Computed values

WSSe (space group P-6m2), -2.4% biaxial strain in the (0001) plane by PBE+D3(BJ) -> frequency of the lowest Γ-point optical mode (negative values denote imaginary frequencies) 20.62 cm^-1
RbN$_{2}$ (space group I4/mmm), ε$_{biax}$ = -1.5% in the (100) plane by r2SCAN -> frequency of the lowest Γ-point optical mode (negative values denote imaginary frequencies) 166.6 cm^-1
Heusler FeCo2In (space group Fm-3m), at 6 GPa by PBEsol -> frequency of the lowest Γ-point optical mode (negative values denote imaginary frequencies) 193.1 cm^-1
ScLuAl$_{2}$O$_{6}$ (space group P$\bar{3}$m1) by PBE -> frequency of the lowest Γ-point optical mode (negative values denote imaginary frequencies) 102.7 cm^-1, ε$_{∞}$ (isotropic average) 3.978, isotropically averaged refractive index n(λ → ∞) 1.995, double refraction (n$_{e}$ − n$_{o}$) -0.066
KI, sheet, on the lattice of TlI by MACE-MPA-0 (machine-learned potential) -> frequency of the lowest Γ-point optical mode (negative values denote imaginary frequencies) 25.70 cm^-1
FeSi-type RuSi (space group P2$_{1}$3) by PBE -> frequency of the lowest Γ-point optical mode (negative values denote imaginary frequencies) 158.0 cm^-1
Mg$_{2}$Co$_{3}$Ni$_{3}$C$_{2}$ (space group P$\bar{4}$m2) by PET-OMat-S (machine-learned potential) -> frequency of the lowest Γ-point optical mode (negative values denote imaginary frequencies) 110.5 cm^-1
FePdB$_{2}$ (space group Amm2) by SevenNet-0 (machine-learned potential) (remark: doubtful: it relaxed to a cell whose proportions differ from the given one's by over 8%) -> frequency of the lowest Γ-point optical mode (negative values denote imaginary frequencies) 67.17 cm^-1
In$_{2}$Ga$_{2}$Sb$_{3}$F$_{3}$ (space group R3) by PET-MAD-S 1.6 (machine-learned potential) -> frequency of the lowest Γ-point optical mode (negative values denote imaginary frequencies) 18.08 cm^-1
Ba$_{2}$PCl (space group R$\bar{3}$m) by PBEsol -> frequency of the lowest Γ-point optical mode (negative values denote imaginary frequencies) 74.76 cm^-1
Ge3Si3N8 (space group P-6), -1% biaxial strain in the (0001) plane by PBE -> frequency of the lowest Γ-point optical mode (negative values denote imaginary frequencies) 133.6 cm^-1
Li$_{2}$ThN$_{2}$ (space group P$\bar{3}$), pressurized to 6 GPa by PBEsol -> frequency of the lowest Γ-point optical mode (negative values denote imaginary frequencies) 22.21 cm^-1, ε$_{∞}$ (isotropic average) 7.191, isotropically averaged refractive index n(λ → ∞) 2.682, double refraction (n$_{e}$ − n$_{o}$) -0.393